Calculations on trigonal Hf$_{2}$SSe$_{2}$Te (P3m1, trigonal) (in the Ge$_{2}$SSe$_{2}$Te lattice) with rev-vdW-DF2 yield a density of states within about 0.2 eV of the Fermi energy of 0.243 states/eV per atom.
Calculations on Ni2B (I4/mcm) (at 4.5 GPa) with PBEsol yield a density of states within about 0.2 eV of the Fermi energy of 0.597 states/eV per atom.
With HSE06, we obtain for tetragonal yttrium disilicide (-3% axial strain in the [100] direction) a density of states within about 0.2 eV of the Fermi energy of 0.288 states/eV per atom and a σ$_{uniaxial}$ (tensile > 0) of -4.072 GPa.
Calculations on CrB-type niobium monoboride with OFR2 yield a density of states within about 0.2 eV of the Fermi energy of 0.233 states/eV per atom and an average Fermi velocity of 5.988 10⁵ m/s.
With r²SCAN-L, we obtain for trigonal YLa (P$\bar{3}$m1, trigonal) (remark: doubtful) a density of states within about 0.2 eV of the Fermi energy of 1.958 states/eV per atom and an average Fermi velocity of 1.889 10⁵ m/s.
With r²SCAN+rVV10, we obtain for Pt2Mo-type MoNi$_{2}$ (-4.5% (001) biaxial strain, out-of-plane dimension fixed) a density of states within about 0.2 eV of the Fermi energy of 0.580 states/eV per atom, an average Fermi velocity of 4.321 10⁵ m/s, an energy relative to the unstrained structure of 103.0 meV/atom and an avg. in-plane stress (+ = tension) of -34.37 GPa.
Calculations on CaLaGaSi (Amm2) with vdW-DF yield a density of states within about 0.2 eV of the Fermi energy of 0.500 states/eV per atom and an average Fermi velocity of 3.043 10⁵ m/s.
With rSCAN, we obtain for L12 Pt$_{3}$Pb a density of states within about 0.2 eV of the Fermi energy of 0.275 states/eV per atom and an average Fermi velocity of 3.014 10⁵ m/s.
With WC, we obtain for orthorhombic Mg$_{3}$Rh$_{2}$Cu (Cmmm, orthorhombic) a density of states within about 0.2 eV of the Fermi energy of 0.227 states/eV per atom.
Calculations on Ti4In3 (P6/mmm) with SCAN+rVV10 yield a density of states within about 0.2 eV of the Fermi energy of 0.471 states/eV per atom.
With PBEsol, we obtain for PtPdSi4 (P4/mmm) (at 5 GPa) a density of states within about 0.2 eV of the Fermi energy of 0.321 states/eV per atom.
Calculations on Ba2Ag (I4/mcm) with vdW-DF3-opt1 yield a density of states within about 0.2 eV of the Fermi energy of 1.262 states/eV per atom.
With WC, we obtain for trigonal NbW$_{3}$RuC$_{5}$ (P3m1, trigonal) a density of states within about 0.2 eV of the Fermi energy of 0.274 states/eV per atom.
Calculations on Y2Pt3PdZn2 (P3m1) with WC yield a density of states within about 0.2 eV of the Fermi energy of 0.393 states/eV per atom.
Calculations on cubic AgCuAl$_{6}$ (Fm$\bar{3}$m, cubic) with LDA (VWN) (remark: doubtful) yield a density of states within about 0.2 eV of the Fermi energy of 0.409 states/eV per atom.
With rVV10, we obtain for MoSnSSe3 (P3m1) a density of states within about 0.2 eV of the Fermi energy of 0.387 states/eV per atom, a G$_{H}$ of 14.05 GPa, an E$_{VRH}$ of 37.98 GPa, a stiffness matrix element C11 of 102.7 GPa, a stiffness matrix element C12 of 31.49 GPa and a stiffness matrix element C13 of 27.18 GPa.